Computed values

Compound & Symmetry & Case & Theory & Result \\
\hline
HfOS & P2_13 & - & SevenNet-0 (machine-learned potential) & cell volume per atom 15.4 Å3/atom \\
Sn3SiGe4 & P3m1 & Ga dopant on a Si site (Ga(Si)), site fraction 1/4 & GGA-PBE & DOS within ~0.4 eV of EF 0.130 states/eV per atom \\